First-principles data

| Compound | Space group | Functional | Formation enthalpy [eV per atom] |
|---|---|---|---|
| TaCo6Ag5 | Cmmm | DFT (r2SCAN) | 0.36 |
| Ru2N | I41/amd | RPA@r2SCAN | 0.52 |